Calculated properties

cell of 16 MgO formula units in the NaCl structure with 4 Be substituting for Mg, single SQS, (111) film under 0% biaxial strain, space group P1, pseudocubic axes a ≤ b ≤ c
functional: r2SCAN+rVV10
remark: not checked against measurements; for one orientation of the dopants; includes local shifts around the defects
mean Mg polar displacement ⟨u_a⟩: 0.045 Å
average polar displacement of Mg along b: 0.050 Å
site-averaged Mg polar displacement δ_c: 0.073 Å
ionic polarization calculated from formal charges: 51.8 μC/cm2

cell of 16 MgO formula units in the NaCl structure with 2 Be substituting for Mg, one special quasirandom structure, (001) film biaxially strained by -2%, space group P1, pseudocubic a ≤ b
functional: GGA-PBEsol
remark: not checked against measurements; includes local shifts around the defects
mean Mg polar displacement ⟨u_a⟩: 0.020 Å
average polar displacement of Mg along b: 0.007 Å
site-averaged Mg polar displacement δ_c: 0.034 Å
ionic polarization calculated from formal charges: 18.6 μC/cm2

coherent, periodic multilayer of rock-salt-type MgO and BeO with layers parallel to (110), 5 and 1 cation planes in turn, stress-free, space group Pm, pseudocubic axes a ≤ b
functional: LDA
remark: not checked against measurements
mean Mg polar displacement ⟨u_a⟩: 0.017 Å
average polar displacement of Mg along b: 0.017 Å
site-averaged Mg polar displacement δ_c: 0.071 Å
ionic polarization calculated from formal charges: 34.6 μC/cm2

cell of 16 MgO formula units in the NaCl structure with 2 Be substituting for Mg, one quasi-random cell, (001) film clamped to the lattice of NbN, space group P1, pseudocubic axes a ≤ b
functional: LDA
remark: not checked against measurements; includes local shifts around the defects
mean Mg polar displacement ⟨u_a⟩: 0.041 Å
average polar displacement of Mg along b: 0.043 Å
site-averaged Mg polar displacement δ_c: 0.015 Å
ionic polarization calculated from formal charges: 21.4 μC/cm2

cell of 16 MgO formula units in the NaCl structure with 4 Ba substituting for Mg, one SQS supercell relaxed to zero stress, P1 symmetry, pseudocubic a ≤ b ≤ c
functional: LDA
remark: not checked against measurements; the rock-salt cell is probably only metastable; the rock-salt cell is partly reconstructed; includes local shifts around the defects
mean Mg polar displacement ⟨u_a⟩: 0.019 Å
average polar displacement of Mg along b: 0.166 Å
site-averaged Mg polar displacement δ_c: 0.106 Å
ionic polarization calculated from formal charges: 24.2 μC/cm2

cell of 16 MgO formula units in the NaCl structure with 1 Be substituting for Mg, (111) film at -2% biaxial strain, space group Cm, pseudocubic axes a ≤ b ≤ c
functional: r2SCAN+rVV10
remark: not checked against measurements; includes local shifts around the defects
mean Mg polar displacement ⟨u_a⟩: 0.015 Å
average polar displacement of Mg along b: 0.015 Å
site-averaged Mg polar displacement δ_c: 0.015 Å
ionic polarization calculated from formal charges: 10.5 μC/cm2